DFT results

According to DFT-PBE, TaNb6Co6C8 (P6/m) has a largest local magnetic moment (spin contribution) of 0.000 μB.